formula; theory; remark; activation barrier from the adsorbed reactant [eV]; energy of the transition state relative to the gas-phase reactant [eV]
PF3* → PF2* + F* on Mo(110); rev-vdW-DF2; this method missed its lab check; 0.27; -1.28